Task: estimate the RPA@r2SCAN result for BSe (space group F-43m).
Answer: energy relative to the R-3m structure 1200 meV/atom

Task: estimate the rSCAN result for sodium indium fluoride (Na5InF8) (space group I-4, tetragonal) (remark: doubtful: it includes the strain energy of another functional's geometry).
Answer: energy relative to the R-3m structure 1.27 meV/atom

Q: What does r2SCAN+SOC give for cobalt chloride (CoCl2) (space group Fm-3m, cubic) (remark: not the ground state; doubtful: it includes the strain energy of another functional's geometry)?
A: The energy relative to the R-3m structure is 384.6 meV/atom.

Q: What does r2SCAN give for cesium oxide (Cs2O) (space group Pnnm, orthorhombic)?
A: The energy relative to the R-3m structure is 58.37 meV/atom.

Q: What does HSE03 give for magnesium indium selenide (MgIn2Se4) (space group Fd-3m, cubic) (remark: doubtful: it includes the strain energy of another functional's geometry)?
A: The energy relative to the R-3m structure is 36.07 meV/atom.

Task: estimate the vdW-DF3-opt1 result for zirconium telluride (ZrTe2) (space group P63/mmc, hexagonal) (remark: doubtful: it includes the strain energy of another functional's geometry).
Answer: energy relative to the R-3m structure 94.62 meV/atom

Task: estimate the RPA@r2SCAN result for intermetallic Au2Cu3 (space group C2/m, monoclinic).
Answer: energy relative to the R-3m structure -88.15 meV/atom

Q: What does PET-MAD-S 1.6 (machine-learned potential) give for Hf (space group Fm-3m)?
A: The energy relative to the R-3m structure is 48.81 meV/atom.

Q: What does LDA give for intermetallic SrAg3 (space group P63/mmc, hexagonal)?
A: The energy relative to the R-3m structure is -22.79 meV/atom.

Task: estimate the PET-OMat-S (machine-learned potential) result for palladium selenide (PdSe) (space group P63/mmc, hexagonal) (remark: doubtful: it includes the strain energy of another functional's geometry).
Answer: energy relative to the R-3m structure -50.73 meV/atom

Task: estimate the MEAM (force field) result for intermetallic CrFe3 (space group P4/mmm, tetragonal).
Answer: energy relative to the R-3m structure -5.70 meV/atom

Q: What does LDA give for 1T-NiTe2 (remark: doubtful: it includes the strain energy of another functional's geometry)?
A: The energy relative to the R-3m structure is -70.45 meV/atom.